First-principles data

- amorphous Si₀.₅₂La₀.₂₅Zr₀.₂₃OxNy (N/(N+O) = 0.12): r²SCAN+rVV10 (remark: a learned potential made the glass) electronic dielectric constant ε_el 3.55, static dielectric constant κ 13.7
- amorphous Ge₀.₇₄Bi₀.₂Al₀.₀₆O₁.₈₇: r²SCAN+rVV10 (remark: a learned potential made the glass) electronic dielectric constant ε_el 3.09, static dielectric constant κ 8.76
- amorphous Al₀.₃₉B₀.₃₂Si₀.₂₉OxNy (N/(N+O) = 0.49): r²SCAN+rVV10 (remark: a learned potential made the glass) electronic dielectric constant ε_el 3.30, static dielectric constant κ 8.19
- amorphous La₀.₅₁Ti₀.₄₉O₁.₇₄₅: r²SCAN+rVV10 (remark: a learned potential made the glass) electronic dielectric constant ε_el 4.54, static dielectric constant κ 25.0
- amorphous Te₀.₄Ge₀.₃Se₀.₃: r²SCAN+rVV10 (remark: a learned potential made the glass) electronic dielectric constant ε_el 11.0, static dielectric constant κ 17.5
- amorphous Ta₀.₄₂Ti₀.₂₇Zr₀.₂₁Hf₀.₁O₂.₂₁: r²SCAN+rVV10 (remark: a learned potential made the glass) electronic dielectric constant ε_el 4.74, static dielectric constant κ 21.3
- amorphous As₂₆Ge₄₀Se₃₄: r²SCAN+rVV10 (remark: a learned potential made the glass) electronic dielectric constant ε_el 13.8, static dielectric constant κ 20.7
- amorphous Si₀.₅₃Ca₀.₄₇OxNy (N/(N+O) = 0.16): r²SCAN+rVV10 (remark: a learned potential made the glass) electronic dielectric constant ε_el 2.94, static dielectric constant κ 9.64